Computed values

Q: What does r²SCAN give for monoclinic Mg2Sb2SeS3I2 (Cm, No. 8)?
A: The V/N is 26.4 Å³ per atom.

Q: What does HISS give for trigonal TaNbSiC3 (P3m1, No. 156)?
A: The V/N is 12.7 Å³ per atom.

Q: What does r²SCAN give for orthorhombic K2PdClBr3 (Amm2, No. 38)?
A: The V/N is 32.7 Å³ per atom.

Q: What does SCAN+rVV10 give for monoclinic Ba2SrWO6 (C2/m, No. 12)?
A: The V/N is 15.7 Å³ per atom.